Computed values

rutile MgF2, Fe at an interstitial site; hybrid DFT (HSE06) (remark: a lower state may be missing; this method missed its lab check on levels); zero phonon line (hole capture at charge +1) 6.08 eV; relaxation energy (hole capture at charge +1) 2.13 eV; emission peak if radiative (hole capture at charge +1) 3.95 eV; emission width at 300 K (hole capture at charge +1) 0.93 eV
HfZrO4 (Pc, No. 7), Al–Ti defect pair (Al_Hf–Ti_Hf), ordered alloy, ground-state structure in each charge state; DFT (r2SCAN) (remark: the pair may not be bound; the supercell may bias an open shell's anisotropy; not checked against measurements); slope of the formation energy with tensile biaxial strain in the (001) plane (charge -3, Fermi level at the valence band top) -41 meV/%; slope of the formation energy with tensile strain under uniaxial stress along [100] (charge -3, Fermi level at the valence band top) 15 meV/%
monoclinic (P21/c) Hf0.25Zr0.75O2 with Ti on 3.12% of the cation sites, stress-free, one quasi-random Zr24Hf7TiO64 cell; DFT-LDA (remark: not checked against measurements); calculated band gap (counting any defect levels) 3.05 eV
m-ZrO2, Nb–vacancy defect pair (Nb_Zr–Vac_O), lowest-energy structure taken separately for each charge; hybrid DFT (HSE06) (remark: the supercell may bias an open shell's anisotropy; not checked against measurements); change in formation energy at a hydrostatic volume change of -1.5% (charge -1, Fermi level at the valence band top) -4 meV; change in formation energy at a hydrostatic volume change of +1.5% (charge -1, Fermi level at the valence band top) 19 meV; change in formation energy at -2% biaxial strain in the (001) plane (charge -1, Fermi level at the valence band top) 46 meV; change in formation energy at +2% biaxial strain in the (001) plane (charge -1, Fermi level at the valence band top) -102 meV; change in formation energy at -1% strain under uniaxial stress along [100] (charge -1, Fermi level at the valence band top) 36 meV; change in formation energy at +1% strain under uniaxial stress along [100] (charge -1, Fermi level at the valence band top) -37 meV
ZB GaAs, Co at an interstitial site, 1 × 10^20 defects per cm^3, each with charge +1 and 2 unpaired electrons, no phonon scattering by free carriers; r2SCAN + T-matrix and Boltzmann transport (remark: this method missed its lab check on dopants that give free carriers; the defect's scattering is probably a little low; leaves out scattering by the defect's spin or reorientation); lattice thermal conductivity at 300 K (with only the defect's force-constant change, as if it had no mass) 35.3 W/(m K)
amorphous phase of Zr2Al2O7, one triplet O2 molecule, static, min.-energy site, 1 cell, d(center–nearest atom) = 2.23 Å in pristine glass, min. contact d(O···O) = 2.29 Å; r2SCAN+rVV10 (remark: a learned potential made the glass; bonds of the glass change; the search can miss sites where the gas takes an electron or reacts); Bader charge of the molecule -0.26 e; share of the free molecule's spin that stays on it 0.87; bond length in the molecule 1.255 Å; largest displacement of an atom of the glass 1.31 Å; strain energy of the glass 0.71 eV; strain energy that stays once the gas is removed 0.12 eV
polar Pca2₁ ZrO2 with cation-site fractions of 3.12% Zn and 3.12% W, 0 GPa, one Zr30ZnWO64 quasirandom supercell, spatially uniform +P to −P switching, cross-plane oxygen motion through Pbcm; HSE06 on r2SCAN+rVV10 geometries; calculated band gap (at the transition state) 3.81 eV
wurtzite AlN, Ca–H defect pair (Ca_Al–H_i), charge -1, spin 1/2, about Cs symmetry, nucleus: Al with 4 N at 1.82 to 1.91 Å, 3.91 Å from the atom with the most spin, mean of 2 alike; r2SCAN on HSE06 geometries (remark: this charge is never the stable one; the isotropic part lacks core polarization); isotropic ²⁷Al hyperfine coupling a 40.8 MHz; axial ²⁷Al hyperfine coupling b (A∥ = a + 2b) 4.08 MHz
CCHCHCC(a) → CCHCHC(a) + C(a) on the iridium (100) surface; harmonic transition-state theory on optB88-vdW//rev-vdW-DF2 (remark: the same calculation in rev-vdW-DF2 missed its lab check on barriers); log10 of the forward rate constant in s⁻¹ (200 °C) -1.6; log10 of the forward rate constant in s⁻¹ (300 °C) 1.1; log10 of the forward rate constant in s⁻¹ (400 °C) 3.0; log10 of the backward rate constant in s⁻¹ (300 °C, per site at unit coverages) -2.5
Mg2 cluster on Co(0001), lowest-energy isomer identified, without surface reaction; r2SCAN+rVV10 (remark: this method missed its lab check); binding energy per atom against isolated adatoms (positive if bound) -0.05 eV; energy to detach one atom as an isolated adatom -0.10 eV; energy per atom relative to the bulk metal -0.47 eV; binding energy per atom against free atoms (positive if bound) 2.29 eV
In-Ga-O in the amorphous phase (In:Ga at. ratio 1:5), Ga atom (bonded to 4 O; 3.75 Å from the defect) at an O vacancy (charge 0; the missing O was bonded to 3 Ga; nearest metals Ga at 1.5 Å, Ga at 1.6 Å, Ga at 2.1 Å, Ga at 3.3 Å and Ga at 3.4 Å); LAK on r2SCAN geometries (remark: such values missed their lab check; a learned potential made the glass; the sign means little, as η is near 1); quadrupole coupling C_Q of ⁷¹Ga 23.9 MHz
Ti3AlC(001)/amorphous HfO2/Ti3AlC(001), Cl on O's site (1.9 Å into the amorphous HfO2 from the electrode's outer plane; nearest its centre are Cl at 0.0 Å, Al at 2.2 Å and Hf at 2.6 Å) in a stack; PBEsol on r2SCAN geometries (remark: atoms' shifts narrowly missed their lab check; one small model of the interface; the stack's own moments are left out); initial-state Al 2p binding-energy shift caused by the defect (one atom 2.2 Å from the defect's centre) -0.11 eV; initial-state Hf 4f binding-energy shift caused by the defect (mean over 2 atoms 2.6 Å from the defect's centre) 0.23 eV; initial-state O 1s binding-energy shift caused by the defect (one atom 2.6 Å from the defect's centre) 0.00 eV; initial-state O 1s binding-energy shift caused by the defect (one atom 2.8 Å from the defect's centre) 0.20 eV; initial-state O 1s binding-energy shift caused by the defect (one atom 3.0 Å from the defect's centre, the lower in value of 2 sorts there) 0.01 eV; initial-state O 1s binding-energy shift caused by the defect (one atom 3.0 Å from the defect's centre, the higher in value of 2 sorts there) 0.08 eV
amorphous ZrF4, reaction Zr(NMe2)* + F* + HNMe2(g) → Zr(NMe2)2* + HF(g) at a top Zr atom (originally bonded to 6 F), 1.39 nm² cell; r2SCAN+rVV10 (remark: not checked against measurements; a state may be metastable; one site of one small amorphous model); reaction energy of the ligand's uptake 1.15 eV
amorphous indium gallium zinc oxide with an atomic ratio of In:Ga:Zn = 1:3:2, Ga atom (bonded to 4 O; 2.78 Å from the defect) at an O vacancy (charge +2; the missing O was bonded to 2 In and 1 Ga; nearest metals In at 2.2 Å, Ga at 2.8 Å, In at 3.0 Å, Zn at 3.2 Å and Ga at 3.3 Å); LAK on r2SCAN geometries (remark: such values missed their lab check; a learned potential made the glass); quadrupole coupling C_Q of ⁷¹Ga 26.1 MHz
N(CH3)4⁺-assisted Si–O cleavage by aqueous OH⁻ in the Si(OSiH3)(OH)F-OSiH3 model of SiO2, 3 extra explicit H2O, [preassociated etchant] = 1 M, associative mechanism; PBE0-D3(BJ)/SMD//B3LYP-D4 (remark: this method missed its lab check); Gibbs energy of the reactant complex relative to the separated reactants (25 °C) -35.4 kJ/mol; Gibbs energy of the first transition state relative to the separated reactants (Si-O forms and 2 H transfers, 25 °C) 26.5 kJ/mol; Gibbs energy of the intermediate relative to the separated reactants (adduct, 25 °C) -22.9 kJ/mol; Gibbs energy of the second transition state relative to the separated reactants (Si-O breaks, 25 °C) 6.4 kJ/mol; Gibbs energy of the product complex relative to the separated reactants (25 °C) -32.5 kJ/mol
amorphous indium gallium zinc oxide with an atomic ratio of In:Ga:Zn = 3:1:1, O atom (neighbours Zn at 2.01 Å (which has 5 O), Zn at 2.07 Å (4 O), In at 2.11 Å (5 O), Zn at 2.13 Å (5 O)), no defects, quench #8, broadening = 1 eV, energy calibrated to expt. ZnO peak; r2SCAN with half a core hole (remark: such values missed their lab check; a learned potential made the glass); onset of the O K-edge absorption (where the cross-section reaches 0.25 Mb) 531.57 eV; centroid of the O K-edge absorption (over 528 to 548 eV) 538.74 eV; peak energy of the O K-edge absorption (1st of 4 peaks) 534.5 eV; peak energy of the O K-edge absorption (2nd of 4 peaks) 538.5 eV; peak energy of the O K-edge absorption (3rd of 4 peaks) 543.8 eV; peak energy of the O K-edge absorption (4th of 4 peaks) 546.2 eV